{"compound": "rutile titanium dioxide", "system": "Mg_Ti, charge -2, atom: Ti with 6 O at 1.88 to 2.00 Å, 2.9 Å from the defect", "method": "r2SCAN meta-GGA", "Bader charge of Ti (ground state) [e]": 2.33, "change in the Bader charge of Ti (from the perfect crystal) [e]": -0.01}
{"compound": "TiN(111)/a-HfO₂/TiN(111) stack with 5.2 extra O atoms per nm²", "system": "Ti atom (bonded to 3 N at 2.04 to 2.06 Å and 3 O at 2.13 to 2.34 Å; in the electrode's outer plane) in a stack", "method": "r2SCAN meta-GGA", "remark": "one small model of the interface; the stack has a lower, rebuilt form", "Bader charge of Ti (ground state) [e]": 1.78}